{"formula": "IrGa2O6", "sg": "Pnnm", "xc": "MACE-MPA-0 (machine-learned potential)", "VRH shear modulus G [GPa]": 45.12, "E_Hill [GPa]": 117.1, "VRH Poisson's ratio": 0.298, "polycrystalline longitudinal sound velocity [km s⁻¹]": 4.709, "S-wave velocity of the polycrystalline material [km s⁻¹]": 2.527, "Debye temperature derived from elastic moduli [K]": 375.9}
{"formula": "HfPd", "sg": "No. 129", "case": "+3% (110) biaxial strain", "xc": "r2SCAN meta-GGA", "DOS near EF (about ±0.2 eV) [states/eV per atom]": 0.849, "avg. Fermi velocity vF [10⁵ m/s]": 2.362, "strain energy Es [meV/atom]": 26.53, "mean in-plane stress σ∥ (positive = tensile) [GPa]": 7.159}